r²SCAN+D3(BJ)+SOC run on TaW3S4Se4 [Imm2], (010)-plane biaxial strain: -2.4% finished: N(E) within ~0.4 eV of E_F = 0.284 states/eV per atom
HSE06 hybrid DFT run on ScPtCo2 [P4/mmm], 90° magnetic spiral (remark: doubtful: the cells may be in different spin or electronic states, so their differences needn't come from the stated change) finished: N(E) within ~0.4 eV of E_F = 0.323 states/eV per atom, relative energy vs. the run started with all spins parallel = 81.48 meV per Co atom
DFT (PBEsol) run on Cd6STe5 [C2/m] finished: N(E) within ~0.4 eV of E_F = 0.370 states/eV per atom
DFT-LDA run on FeGa5 [I4/mcm] finished: N(E) within ~0.4 eV of E_F = 0.639 states/eV per atom, spin polarisation in the vicinity of the Fermi level = -21.49 %, highest spin magnetic moment among all atomic sites = 0.646 μB
optPBE-vdW run on C3Ge12Si [R3m] finished: N(E) within ~0.4 eV of E_F = 0.101 states/eV per atom
AM05 run on MgCdY6Al4 [P4/mmm] finished: N(E) within ~0.4 eV of E_F = 0.581 states/eV per atom
DFT (PBEsol) run on ordered Sc3As2Te0.5S0.5 [C2/m], uniaxial [001] strain of -2% finished: N(E) within ~0.4 eV of E_F = 0.338 states/eV per atom, E_strain = 3.401 meV atom⁻¹, stress along the uniaxial loading direction (positive for tension) = -2.646 GPa
DFT (PBEsol) run on Sc5Ga3 [P63/mcm] finished: N(E) within ~0.4 eV of E_F = 1.145 states/eV per atom
DFT (PBEsol) run on ordered CrSb0.25P1.75 [P1] finished: N(E) within ~0.4 eV of E_F = 0.448 states/eV per atom
DFT-LDA run on Pt2Re2Se5Te3 [P3m1] finished: N(E) within ~0.4 eV of E_F = 0.670 states/eV per atom
TASK run on Ru3Pd3Al5Sn [Cmm2] finished: N(E) within ~0.4 eV of E_F = 0.209 states/eV per atom
DFT-LDA run on RuCo3NiAg3 [P1], P1 atomic arrangement with 43% mixed pairs finished: N(E) within ~0.4 eV of E_F = 1.089 states/eV per atom, spin polarisation in the vicinity of the Fermi level = -46.89 %, highest spin magnetic moment among all atomic sites = 1.693 μB
WC run on V4WCr3N4 [Amm2] finished: N(E) within ~0.4 eV of E_F = 0.523 states/eV per atom
HSE06 hybrid DFT run on Hf2V7C6 [P1], using the Hf2Nb7C6 cell parameters finished: N(E) within ~0.4 eV of E_F = 0.416 states/eV per atom
r²SCAN+rVV10 run on TaNb2WTe8 [P-6m2] finished: N(E) within ~0.4 eV of E_F = 0.585 states/eV per atom
DFT (PBEsol) run on ZrMoSi2C4 [P3m1], P3m1 atomic arrangement with 40% mixed pairs (remark: doubtful: the average over energy may be far from the value at the Fermi level itself, and can even change the other way) finished: N(E) within ~0.4 eV of E_F = 0.393 states/eV per atom
DFT-LDA run on Sr6LiMgIn4 [C2/m] finished: N(E) within ~0.4 eV of E_F = 0.717 states/eV per atom
r2SCAN meta-GGA run on Sc4MnRu [Pmmn], on the lattice of Ti4MnRu finished: N(E) within ~0.4 eV of E_F = 0.891 states/eV per atom, spin polarisation in the vicinity of the Fermi level = -30.32 %, highest spin magnetic moment among all atomic sites = 2.831 μB
HSE06 hybrid DFT run on Sr2Bi2S7 [Imma] finished: N(E) within ~0.4 eV of E_F = 0.199 states/eV per atom
DFT (PBEsol) run on Hf3Ta2WN6 [P3m1] finished: N(E) within ~0.4 eV of E_F = 0.323 states/eV per atom
DFT-LDA run on SnSi5CGe5 [P3m1] finished: N(E) within ~0.4 eV of E_F = 0.123 states/eV per atom
r2SCAN meta-GGA run on BaPb3 [R-3m], +2.25% uniaxial deformation along [0001], cell otherwise fixed finished: N(E) within ~0.4 eV of E_F = 0.477 states/eV per atom, stress along the uniaxial loading direction (positive for tension) = 1.341 GPa
HSE06 hybrid DFT run on Nb11W [Cmmm] finished: N(E) within ~0.4 eV of E_F = 1.106 states/eV per atom
r2SCAN meta-GGA run on TaVSi6C8 [Pm], -3% uniaxial strain along [100] finished: N(E) within ~0.4 eV of E_F = 0.196 states/eV per atom, spin polarisation in the vicinity of the Fermi level = 6.37 %, highest spin magnetic moment among all atomic sites = 0.779 μB, E_strain = 13.37 meV atom⁻¹, stress along the uniaxial loading direction (positive for tension) = -12.90 GPa